Simulation summary

| Crystal | Space group | Functional | Smallest principal value of the phonon-limited resistivity tensor at 300 K [uOhm cm] | Ratio of the resistivity along the least conductive direction to that along the most conductive | ρ$_{ph}$(77 K) from Ziman's resistivity formula [uOhm cm] | Phonon-limited TCR at 300 K [% per K] | Drude relaxation time at 300 K [fs] | Drude plasma frequency ω$_p$ from PBEsol [eV] |
|---|---|---|---|---|---|---|---|---|
| CaMgN | R-3m | DFT (PBEsol) | 20.19 | 3.19 | 3.26 | 0.39 | 27.8 | 2.59 |